First-principles data

- MnCoGa [I4mm]: DFT-r2SCAN epitaxial strain on silicon (001) at the optimal symmetry-conserving lattice match 10.6 %, minimum matching area on Si(001) within 2% lattice mismatch 74 Å², misfit strain for the best simple symmetry-preserving match to Si(001) 10.6 %, in-plane strain for the best simple epitaxial match to the silicon (001) substrate 10.6 %